Ru2Al3 [I4/mmm, #139], 0.2 atomic percent excess aluminum | r2SCAN + transition-state theory with r2SCAN vibrations (remark: this method missed its lab check on diffusion in compounds; uses lower magnetic states in which it wasn't relaxed; a lower path may exist) | local Arrhenius slope −kB ∂ln D/∂(1/T) at 300 °C for net-transport, non-tracer D of Ru within the basal plane 3.19 eV | base-10 logarithm of the in-plane (basal) diffusion coefficient of Ru for net transport rather than tracer motion, in cm²/s, at 100 °C -48.3 | base-10 logarithm of the in-plane (basal) diffusion coefficient of Ru for net transport rather than tracer motion, in cm²/s, at 300 °C -33.3 | base-10 logarithm of the in-plane (basal) diffusion coefficient of Ru for net transport rather than tracer motion, in cm²/s, at 400 °C -29.1 | pre-exponential factor of the net-transport (non-tracer) diffusion coefficient of Ru in the basal plane 6e-06 cm²/s | activation volume for Ru diffusion perpendicular to the c axis, net transport rather than tracer 0.72 atomic volumes
Ru2Si [Pnma, #62], at stoichiometry | r2SCAN + transition-state theory with r2SCAN vibrations (remark: this method missed its lab check on diffusion in compounds; a lower path may exist) | diffusion activation energy Q of Ru along [010] for net transport, not tracer diffusion, at 300 °C 3.00 eV | log₁₀ of the b-axis Ru diffusivity for net mass transport (not the tracer diffusivity) in cm²/s at 100 °C -41.3 | log₁₀ of the b-axis Ru diffusivity for net mass transport (not the tracer diffusivity) in cm²/s at 300 °C -27.1 | log₁₀ of the b-axis Ru diffusivity for net mass transport (not the tracer diffusivity) in cm²/s at 400 °C -23.2 | D0,b(Ru), net-transport diffusion coefficient, not tracer 0.2 cm²/s | activation volume for net-transport (non-tracer) diffusion of Ru along the b axis 0.88 atomic volumes